Simulation summary

crystal, symmetry, case, method, remark, work function [eV]
Mg₂Ga(101̄0) slab, P6₃/mmc, 10.8 Å thick film, r2SCAN meta-GGA, -, 3.91
HfTe4, P4/mcc, "(110) surface, 18.4 Å film", HSE06 hybrid DFT, -, 4.58
UBi2, P4/nmm, "(101) surface, 7.9 Å film", GGA-PBEsol, not the ground state; doubtful, 4.42
Co₄Ni(001) slab, Immm, 12.2 Å thick film, GGA-PBEsol, -, 4.48
NbRh(001) slab, P2/m, 18.0 Å thick film, HSE06 hybrid DFT, -, 4.37
TiCoP(001) slab, Pnma, 10.2 Å thick film, r2SCAN meta-GGA, -, 3.71
hexagonal ZnIn₂S₄, P6₃mc, "two-dimensional crystal, 1L", r2SCAN meta-GGA, doubtful, 6.58
HfNiGe2, P4/nmm, "(100) surface, 7.6 Å film", GGA-PBEsol, -, 4.28